DFT results

Formula; Space group; Case; Functional; Remark; Result
monoclinic HfO₂; -; defect pair of a fluorine interstitial and a hydrogen interstitial, spin-1/2 center with charge -1 and roughly C1 symmetry; HSE06; this charge is never the stable one; "total spin population on the F atoms 0.00 electrons; total spin population on the H atoms 0.01 electrons; total spin population on the Hf atoms 0.65 electrons; total spin population on the O atoms 0.33 electrons"
wurtzite ZnO; P6₃mc, hexagonal; defect pair of fluorine on the oxygen site and a zinc-site vacancy, spin-1/2 center with charge 0 and roughly C1 symmetry; PBEsol on HSE06 geometries; -; "total spin population on the F atoms 0.00 electrons; total spin population on the O atoms 0.86 electrons; total spin population on the Zn atoms 0.14 electrons"